Calculated properties

a-SiO2 with a surface OH coverage of 4.1 per nm², HfCl4 adsorbed, 1.45 nm² supercell by ωB97M-V//r²SCAN+rVV10 (remark: not checked against measurements; one patch of a glass that a learned potential made; the slab has a lower form) -> adsorption energy of the intact molecule, negative when bound -1.44 eV
3C-SiC in F-43m, V on Si's site, charge +1, no free-carrier scattering, 1e20 defects/cm³ by PBEsol (partly with r²SCAN force constants) + T-matrix and Boltzmann transport (remark: the same calculation in r2SCAN missed its lab check on dopants that give free carriers; from a small supercell, whose images affect the defect strongly) -> average mass-only phonon-defect scattering rate at 2 THz 0.054 ns⁻¹, average mass-only phonon-defect scattering rate at 3 THz 0.33 ns⁻¹, average mass-only phonon-defect scattering rate at 4 THz 1.3 ns⁻¹, average mass-only phonon-defect scattering rate at 6 THz 17 ns⁻¹, average mass-only phonon-defect scattering rate at 8 THz 67 ns⁻¹, average mass-only phonon-defect scattering rate at 12 THz 32 ns⁻¹
near-interface Ge_Ga plus H in an a-SiO2/a-InGaZnO4 stack, in the amorphous InGaZnO4, 2.5 Å away from interface 1 by HSE (remark: one site in one model; not checked against measurements) -> energy released on binding a free H atom, with the Fermi level at the valence-band maximum of amorphous InGaZnO4 5.19 eV, binding energy with respect to atomic H (positive = exothermic binding) at EF = EV + Eg/2 of amorphous InGaZnO4 3.88 eV, H binding energy with EF at the conduction band edge of a-InGaZnO4 (free-atom reference, positive = bound) 2.57 eV
clean NiSi(010) (Pnma setting, b the shortest axis), Cl atom (bonded to Al) of intact adsorbed AlCl3, θ = 0.89 nm⁻² by r²SCAN on r²SCAN+rVV10 geometries (remark: the thin slab distorts; the surface is metastable, as it has a lower form) -> Bader charge on Cl in the ground state -0.80 e
unmodified HfO2(-111) in the monoclinic phase, ordered monolayer of the thiol C6H6S (R-SH → RS* + H*, R = phenyl, H* on a surface anion), molecular coverage 4.58 nm⁻², 2 per periodic cell by rev-vdW-DF2 (remark: this kind of calculation missed its lab check; such changes were mostly too negative; protons moved, so the layer isn't quite the equation's product) -> coating-induced vacuum level shift without band bending -1.15 eV
bare NiAl(110), Mo atom (bonded to 2 O and 2 Cl, and to Ni of the surface) of intact adsorbed MoO2Cl2, coverage 1.08 per nm² by RPBE ΔSCF on r²SCAN+rVV10 geometries (remark: its lab check passed, but had no case like this; its calibration, in a metal, may not carry over; less sure for a transition metal in a compound) -> EB(Mo 3d5/2) (EF = 0, calibrated to one experimental line) 229.11 eV
reaction Ta((CH3)3CN)(N(CH3)2)3(g) + 3 Al(CH3)3(g) → Al3Ta(s) + CH3C(CH2)CH3(g) + 3 CH3NCH2(g) + 5/4 C2H4(g) + HCN(g) + 3/2 H2(g) + 11/2 CH4(g) by RPBE//rev-vdW-DF2 (remark: this method missed its lab check, putting depositions too far uphill) -> reaction energy without zero-point or thermal corrections 2.39 eV, free energy of reaction, ΔGr, at 200 °C and a partial pressure of 1 bar for each gas -3.49 eV, free energy of reaction, ΔGr, at 300 °C and a partial pressure of 1 bar for each gas -4.58 eV, free energy of reaction, ΔGr, at 400 °C and a partial pressure of 1 bar for each gas -5.66 eV
an O vacancy near the interface of amorphous HfO2 on amorphous SiO2, 1.2 Å into the amorphous HfO2 from interface 1, total charge +1, reaction: H in the O vacancy → the vacancy + H on a nearby anion by r²SCAN + transition-state theory with a kT/h prefactor (remark: one path at one site in one model; not checked against measurements) -> log10 kf (kf in s⁻¹, ZPE-corrected) at 125 °C -26.1, log10 kf (kf in s⁻¹, ZPE-corrected) at 400 °C -9.9
wurtzite GaN, interstitial platinum (Pt_i), chemical potentials referenced to the elemental phases by rev-vdW-DF2 with HSE06 band edges (remark: a lower state may be missing; not checked against measurements) -> defect formation enthalpy with the Fermi energy at midgap 7.05 eV, favoured charge state with the Fermi energy at the middle of the band gap 0.00 e
stepped Si(001)-(2×1) with nonrebonded SB steps, H-terminated except at the reaction site, reaction NH3(g) → NH2* + H* (dissociative adsorption) at two neighbouring atoms of a step's edge (bare Si and bare Si), 4.73 nm² surface cell by r²SCAN+rVV10 (remark: this method missed its lab check on barriers; a spin crossing wasn't calculated) -> activation barrier from the adsorbed state 0.42 eV, transition-state energy relative to the separated reactants -1.02 eV, reverse barrier 1.46 eV
gaseous AgCl(N2)⁺, doublet, cation of: chloro(dinitrogen)silver by ωB97X-D3(BJ) -> d(Ag–Cl) 2.406 angstrom, r(Ag-N) (center to ligand) 2.219 angstrom, Cl–Ag–N angle 180 deg
CoSi2, (221) surface, fluorite structure, unreconstructed, terrace ending in a whole Si-Co-Si layer, vicinal to (111), lowest-energy edge termination in PBEsol at midway chemical potentials, whose least coordinated atom is Co with 6 neighbours, stoichiometric by GGA-PBEsol (remark: not checked against measurements) -> γ_surf 1.93 J m⁻²